First-principles data

PI3 [R-3]
functional: PBE+D3(BJ)
formation energy: -0.39 eV/atom
measured: PI3 (P63): formation enthalpy = -45.61 kJ/mol, or -0.11817 eV/atom (298 K)

NbWTe4 [Cm]
functional: DFT-r2SCAN
remark: doubtful: it includes the strain energy of another functional's geometry
formation energy: -0.29 eV/atom

RuNiGe2 [P2_1]
functional: optB86b-vdW
remark: doubtful: it includes the strain energy of another functional's geometry
formation energy: -0.27 eV/atom

NbW3Se4Te4 [Pm]
functional: optB88-vdW
formation energy: -0.36 eV/atom

Ga2NAs [R3m]
functional: DFT-PBE
formation energy: 0.13 eV/atom

MoReS4 [C2/m], atomically thin sheet, 1 layer
functional: PET-OMAD-S (machine-learned potential)
remark: doubtful: it includes the strain energy of another functional's geometry
formation energy: -0.68 eV/atom

Ta3S5Te [Cm]
functional: optB88-vdW
remark: doubtful: it includes the strain energy of another functional's geometry
formation energy: -1.13 eV/atom

AgTlSe2 [R3m]
functional: PET-OMat-S (machine-learned potential)
formation energy: -0.17 eV/atom